Q: What does HSE06 on r²SCAN+rVV10 geometries give for gadolinium-doped wurtzite GaN (16.7% of cation sites) ((0001) film, equibiaxial strain 0%, one SQS realization (Ga$_{40}$Gd$_{8}$N$_{48}$), lowest unconstrained path found for polarization switching in 48 f.u.) (remark: not checked against measurements)?
A: The switching barrier is 85.2 meV per formula unit.

Q: What does r²SCAN + Boltzmann transport give for Al/Ni-terminated D513 Ni2Al3(10-10) with a flat, clean surface (terminated with the top layer 1.16 Å above the next (Al/Ni) layer, (1×1) surface cell) (remark: this method missed its lab check on pure metals)?
A: The diffuseness 1 - p of electron scattering (share of drift momentum lost, 0 if specular) is 0.141, the added resistivity times thickness per surface of a thick film (averaged over current directions) is 4.39 μΩ cm nm, the added resistivity times thickness per surface of a thick film (current along [1-210]) is 2.10 μΩ cm nm, the added resistivity times thickness per surface of a thick film (current along [0001]) is 6.68 μΩ cm nm, the diffuseness 1 - p of electron scattering (share of drift momentum lost, 0 if specular) (before relaxation) is 0.159 and the added resistivity times thickness per surface of a thick film (if it were fully diffuse) is 31.02 μΩ cm nm.

Task: estimate the PBE0-D3(BJ)//ωB97X-D3(BJ) result for the gas-phase dissociative ionization e⁻ + Ti(CH2SiMe3)Cl3 → TiCl3⁺ + CH2SiMe3 + 2 e⁻ (remark: not checked against measurements).
Answer: thermochemical threshold energy at 0 K 11.33 eV

Task: estimate the HSE06 ΔSCF on r²SCAN+rVV10 geometries result for a surface Si atom (bonded to H, Si and Ge, and to C of the adsorbate; level with the adsorbate-free surface's top heavy atom) beside reacted AlEt3 (split into C4H10Al (on Ge) and C2H5 (on Si)) on Si$_{0.5}$Ge$_{0.5}$(100)-(2×1):H with one H per dimer atom (coverage = 0.82/nm2) (remark: its lab check passed, but had no case like this; one random arrangement of the alloy; other products may be lower).
Answer: core-level Si 2p3/2 binding energy (from the vacuum level of the adsorbate-free surface, calibrated to one measured line) 104.50 eV and core-level Si 2p3/2 binding-energy shift (relative to the substrate's own line) 0.50 eV

Q: What does rev-vdW-DF2 give for hydrogen adatom on iodine-precovered rhodium (111) (6.0 × 10¹⁴ I atoms/cm²) (A = 1.01 nm²) (remark: this method missed its lab check on clean surfaces)?
A: The formation energy (against H2(g)) is -0.31 eV and the change in adsorption energy from the clean surface (positive if weaker) is 0.21 eV.

Q: What does rev-vdW-DF2 give for an adlayer of EtCp on Si-terminated CoSi2(111) (A = 1.12 nm²) (remark: not checked against measurements; the surface itself rearranges; the thin slab's top layer has slid)?
A: The mean formation energy per adsorbate (4.5 per nm², against CH4(g) and H2(g)) is 6.81 eV.

Q: What does r²SCAN ΔSCF on r²SCAN+rVV10 geometries give for a surface Zn atom (bonded to 4 O; 1.3 Å below the adsorbate-free surface's top heavy atom; one of 2 alike) beside intact adsorbed EtOH on hydroxylated wurtzite ZnO(0001) with a bridging OH density of 5.6 × 10¹⁴ cm⁻² (coverage = 0.92/nm2) (remark: the slab has an unscreened polarization field; the slab's own field lowers the top's lines by roughly 0.2 eV against the substrate's; its calibration, in a metal, may not carry over; at best metastable, as a reacted form is lower; a bond of the surface opens)?
A: The core-level Zn 2p3/2 binding energy (from the vacuum level of the adsorbate-free surface, calibrated to one measured line) is 1024.55 eV.

Task: estimate the HSE06 on r²SCAN geometries result for a Zn atom (bonded to 4 O at 1.92 to 2.07 Å) in low-density a-InGaZnO$_{4}$ model with ρ = 4.75 g·cm⁻³ (defect-free quenched configuration #4) (remark: such values missed their lab check; a learned potential made the glass).
Answer: quadrupole coupling C_Q of ⁶⁷Zn 33.3 MHz

Task: estimate the r²SCAN+rVV10 result for SiH$_{2}$Br$_{2}$ adsorbate on the clean (111) surface of copper (coverage 1.14 per nm², reacted: split into SiH2Br (on Cu) and Br (on Cu), 1 Br-Si bond opened) (remark: this method missed its lab check; other products may be lower).
Answer: reactive adsorption energy from the gas (negative if exothermic) -1.81 eV

Q: What does DFT (r2SCAN) give for an SnS-type monolayer of SnS (at -2% strain along the zigzag axis with the other axis held, relaxed from a polar start) (remark: not checked against measurements)?
A: The lattice constant along the armchair axis is 4.485 Å, the lattice constant along the zigzag axis is 3.868 Å, the thickness between its outer atomic planes is 2.97 Å, the polar displacement of the metals along the armchair axis is 0.499 Å, the in-plane 2D polarization is 396 pC/m and the effective charge of a metal atom over its polar displacement is 4.3 e.

Task: estimate the DFT (r2SCAN) result for boron-doped diamond (Fd-3m, 1.56% of C sites substituted, 2.8×10²¹ cm⁻³) (neutral dopants arranged periodically, cell fixed to the undoped r2SCAN cell).
Answer: mean linear lattice strain if the cell were freed 0.161 % and linear lattice strain per dopant density 0.58 Å³

Q: What does PW6B95-D3(BJ)//ωB97X-D3(BJ) give for the gas-phase silylation reaction MoO$_{2}$Cl$_{2}$ + SiH$_{4}$ → MoO$_{2}$(SiH$_{3}$)Cl + HCl (remark: not checked against measurements)?
A: The activation enthalpy at 298 K (from separated reactants, singlet path) is 159.0 kJ/mol.

Task: estimate the DFT (r2SCAN) result for an additional ruthenium atom in the amorphous MgSiO$_{3}$ matrix (charge state +4, averaged over the lowest-energy site in each cell) (remark: this method missed its lab check; a learned potential made the glass).
Answer: distance from Ru to its nearest atom 1.88 Å

Q: What does HSE06 on r²SCAN geometries give for Mg substituting for Al at a c-type threading screw dislocation (TSD) in aluminum nitride (P6$_{3}$mc) (screw dislocation, b = [0001], line parallel to b, lowest-energy core configuration found, 1 defect per 10.0 Å of dislocation length) (remark: the same calculation in r2SCAN missed its lab check in Si)?
A: The binding energy to the dislocation (positive if they attract, charge -1) is 1.91 eV and the binding energy to the dislocation (positive if they attract, charge 0) is 3.33 eV.

Task: estimate the r²SCAN+rVV10 result for P42/nmc-phase ZrO$_{2}$ whose cation sites are 3.12% Ba and whose O sites are 1.56% vacant, the vacancies compensating the dopant (epitaxially strained to the (111) plane of the polar phase at +3% biaxial strain, in its own lowest-energy orientation, single Zr$_{31}$BaO$_{63}$ SQS) (remark: the tetragonal cell is distorted, and is tetragonal only on average).
Answer: volume per cation site 35.03 Å³ and mean in-plane stress (positive if tensile) 4.2 GPa

Task: estimate the LAK on r²SCAN geometries result for a Ga atom (bonded to 4 O; 3.42 Å from the defect) at an O vacancy (charge 0; the missing O was bonded to 2 Ga and 1 Zn; nearest metals Ga at 1.3 Å, Ga at 1.7 Å, Zn at 2.3 Å, Ga at 3.1 Å and Zn at 3.1 Å) in amorphous In-Ga-Zn oxide (In:Ga:Zn = 1:3:6) (remark: such values missed their lab check; a learned potential made the glass).
Answer: quadrupole coupling C_Q of ⁷¹Ga -11.6 MHz

Task: estimate the RPBE//rev-vdW-DF2 result for the reaction CH3C(CH2)C(CH2)(CH3)O* + O* → CH3C(CH)C(CH2)(CH3)O* + OH* on Ru(0001) (remark: not checked against measurements).
Answer: reaction energy (each species adsorbed separately) 0.51 eV

Task: estimate the RPBE//rev-vdW-DF2 result for the dissociation of adsorbed Al(CH$_{3}$CH(CH$_{3}$)O)(CH$_{3}$) into adsorbed Al(CH$_{3}$CH(CH$_{3}$)O) and CH$_{3}$ on Al-terminated Al$_{3}$Ti(110) (remark: this method puts whole depositions too far uphill).
Answer: reaction energy (each species adsorbed separately) 0.78 eV

Task: estimate the transition-state theory on r²SCAN+rVV10 result for RuO4 adsorbed on a full inhibitor layer of CF3COOH (bound by CF3COOH + NH2* → C2O2F3* + NH3; 3.4 per nm²), less one molecule per cell, on NH$_{2}$/NH-terminated amorphous Si$_{3}$N$_{4}$ (4.3 NH$_{2}$/nm², 4.3 NH/nm²) (supercell area of 1.16 nm²) (remark: not checked against measurements; one patch of a glass that a learned potential made; the slab has a lower form; with estimated vibrations).
Answer: Arrhenius activation energy of molecular desorption (250 °C) 0.50 eV, log10 of the prefactor of molecular desorption in s⁻¹ (250 °C) 15.4, log10 of the rate constant of molecular desorption in s⁻¹ (150 °C) 9.4, log10 of the rate constant of molecular desorption in s⁻¹ (250 °C) 10.6 and log10 of the rate constant of molecular desorption in s⁻¹ (350 °C) 11.4

Task: estimate the DFT (r2SCAN) result for an O atom (bonded to 1 Ga and 2 Zn; 2.38 Å from the defect) at interstitial H (charge -1; as H on metal; nearest metals Ga at 1.6 Å, Ga at 2.1 Å, Ga at 2.9 Å, Zn at 3.1 Å and Zn at 3.2 Å) in amorphous Ga-Zn oxide (Ga:Zn = 2:1) (remark: such values missed their lab check; a learned potential made the glass; usually not the lowest form at this charge; includes a lasting rearrangement of the glass).
Answer: quadrupole coupling C_Q of ¹⁷O 5.42 MHz and field-gradient asymmetry η 0.82

Q: What does rev-vdW-DF2 give for cyclo[CH(CH$_{2}$CH$_{3}$)CH$_{2}$CH$_{2}$CH$_{2}$CH$_{2}$] on Ru/Si-terminated CsCl-type RuSi(110) (remark: this method missed its lab check)?
A: The adsorption energy (negative if bound) is -0.76 eV and the formation energy (against CH4(g) and H2(g)) is 3.88 eV.

Q: What does r²SCAN+rVV10//rev-vdW-DF2 give for the dissociation of adsorbed Si$_{3}$H$_{8}$ into adsorbed SiH$_{3}$SiHSiH$_{3}$ and adsorbed H on the Si-terminated (021) surface of C49-TiSi$_{2}$ (indexed with a < c < b) (remark: the same calculation in rev-vdW-DF2 missed its lab check; further bonds break past the saddle; the top lies below the separated reactants or products)?
A: The energy of the transition state relative to the gas-phase reactant is -1.11 eV.

Task: estimate the RPBE result for the Sc adatom on Al/Sc-terminated C15 Al2Sc(110) (ideal cut, lowest-energy termination) (remark: the same calculation in r2SCAN missed its lab check on pure metals' adatoms; its lowest form is Sc on Al's site plus Al adatom; no saddle was resolved above the path's highest minimum; the saddle point is unconfirmed; uses lower magnetic states in which it wasn't relaxed; this ideal face wouldn't be stable in equilibrium).
Answer: migration barrier (along [-110]) 1.71 eV, activation energy of diffusion, formation plus migration (along [-110], stoichiometric crystal at 300 °C) 2.24 eV and migration barrier counted from the lowest metastable state on its path (along [-110]) 1.27 eV

Task: estimate the RPBE-D3//r²SCAN+rVV10 result for GaEt3 adsorbed on Si(100)-(2×1), with one OH and one H on each dimer, and every OH on the same side of the row (non-dissociative adsorption, θ = 0.85 nm⁻²) (remark: not checked against measurements).
Answer: adsorption energy (negative if bound) -0.79 eV

Q: What does transition-state theory on r²SCAN+rVV10 give for (benzene)(1,3-cyclohexadiene)ruthenium adsorbed on a full inhibitor layer of bis(dimethylamino)dimethylsilane (bound by SiMe2(NMe2)2 → SiC4H12N* + C2H6N*; 1.1 per nm²), less one molecule per cell, on bare TiN(100) (1.78 nm² cell, gas at 10 Pa) (remark: not checked against measurements; with estimated vibrations)?
A: The log10 of the equilibrium fractional coverage by the intact molecule, ignoring reactions (250 °C) is -5.5.

Task: estimate the ωB97M-V//PBE0-D3(BJ) result for the gas-phase reaction [WCl5]2 → 2 WCl5 (remark: not checked against measurements; a ground state's spin is unsure; spin-orbit coupling is treated only roughly).
Answer: dissociation enthalpy at 298 K 71.5 kJ/mol, Gibbs energy of reaction at 298 K and 1 bar 12 kJ/mol, Gibbs energy of reaction at 500 K and 1 bar -29 kJ/mol and Gibbs energy of reaction at 700 K and 1 bar -68 kJ/mol

Q: What does DFT (r2SCAN) give for (Mg, Ta)-codoped w-AlN with Mg on 16.7% and Ta on 8.33% of cation sites ((0001)-oriented film at +2% biaxial strain, single Al$_{36}$Mg$_{8}$Ta$_{4}$N$_{48}$ special quasirandom structure, monodomain) (remark: the same calculation in r2SCAN+rVV10 missed its lab check)?
A: The piezoelectric constant d33,f of a clamped film (along its normal) is 10.06 pm/V.

Q: What does r²SCAN-D4/SMD//B3LYP-D4 with no outer waters give for the reaction [Bi(H$_{2}$O)$_{8}$]³⁺ + SO$_{4}$²⁻ ⇌ [Bi(SO$_{4}$)(H$_{2}$O)$_{6}$]⁺ + 2 H$_{2}$O in aqueous solution (ligand, in any protonation state: sulfate) (remark: the same calculation in ωB97M-V/SMD missed its lab check; the method's mean absolute error on like measurements is 8.8 log units)?
A: The log10 of the binding constant at 25 °C is 14.9.

Q: What does r²SCAN+rVV10//rev-vdW-DF2 give for the Al(C$_{2}$H$_{5}$)I$_{2}$ adsorbate on the Al/Sc-terminated Al$_{3}$Sc(111) facet (remark: the same calculation in rev-vdW-DF2 missed its lab check on binding energies; some starts fell apart, so it may be short-lived)?
A: The harmonic free energy of adsorption at 10 Pa (200 °C) is -1.01 eV, the harmonic free energy of adsorption at 10 Pa (300 °C) is -0.73 eV and the harmonic free energy of adsorption at 10 Pa (400 °C) is -0.46 eV.

Q: What does DLPNO-CCSD(T)/CBS//B3LYP-D4 plus ωB97M-V/SMD solvation give for the aqueous reaction HF + Si(OH)4 → H2O + SiF(OH)3 (undissociated molecules at 1 mol/L in pure water, no explicit solvent) (remark: checked against only a few measurements; the continuum hydrates HF too weakly)?
A: The Gibbs energy of reaction at 25 °C is -35.1 kJ/mol.

Q: What does DD-r²SCAN give for the (N$_\text{O}$ + N$_\text{O}$) complex in tetragonal rutile stannic oxide (most stable geometry for each charge state) (remark: the supercell may bias an open shell's anisotropy; not checked against measurements)?
A: The lowest principal value of the elastic dipole (positive if it expands the crystal) (charge 0) is 5.2 eV, the middle principal value of the elastic dipole (positive if it expands the crystal) (charge 0) is 8.7 eV and the highest principal value of the elastic dipole (positive if it expands the crystal) (charge 0) is 11.5 eV.

Task: estimate the HSE06 on r²SCAN geometries result for a metal with a share of the trapped electrons at an O vacancy (charge 0) in amorphous In-Ga oxide (In:Ga = 1:2) (remark: such values missed their lab check; a learned potential made the glass).
Answer: size of the quadrupole coupling C_Q of ⁷¹Ga (mean over 9 sites where that is Ga) 19.2 MHz, size of the quadrupole coupling C_Q of ⁷¹Ga (lowest of 9 sites where that is Ga) 9.9 MHz, size of the quadrupole coupling C_Q of ⁷¹Ga (highest of 9 sites where that is Ga) 28.0 MHz and scatter (1σ) of the size of the quadrupole coupling C_Q of ⁷¹Ga (over 9 sites where that is Ga) 5.3 MHz